HSE06 predicts that the (110) surface of V3PdCu [I4mm] (6.4 Å film) has a work function of 4.62 eV.
HISS gives a film with its surfaces parallel to the (100) planes of Fe4Pd4Ni5 intermetallic (about 9 Å thick (on the ordered crystal's own axes), with Pt for the outermost Fe) (remark: doubtful: the cells may be in different spin or electronic states, so their differences needn't come from the stated change) a work function of 4.82 eV.
LDA gives a copper substitutional on germanium (Cu_Ge) in magnesium orthogermanate [Fd-3m, No. 227] (25% Cu) (remark: doubtful: the moment doesn't fit the electron count, so bands are partly filled on this k-mesh) a calculated widest gap near the Fermi level of 2.377 eV and a calculated gap between filled and empty levels of 0.000 eV. In experiments on Mg2GeO4 (spinel, Fd-3m), the optical gap is 5.1 eV (film, spectroscopic ellipsometry).
r2SCANh gives Mg3Hg2STe2Se2 [Pm, No. 6] a calculated band gap of 0.66 eV.